Calculated properties

Crystal  Symmetry  experiment  Functional  Result
PuPt  #63  saturation moment per atom 0.1 μB (CrB type, approximate, magnetization)  PBEsol+SOC  net magnetization 2.41 μB per atom
YAl₃O₆  #15  -  HSE12s  theoretical smallest direct gap 6.921 eV